DFT-PBE predicts that Na2MnCl4 (sodium manganese chloride) (No. 55) (-1.5% [001] uniaxial strain) has a longest Mn bond length in the first coordination shell of 2.587 angstrom and a mean lateral strain ε_lat of 0.464 %.
DFT-PBE gives MnFePtNi (Pmm2) (-0.5% biaxial strain in the (001) plane) a longest Mn bond length in the first coordination shell of 2.820 angstrom and an out-of-plane strain ε⊥ for the (001) orientation of 0.432 %.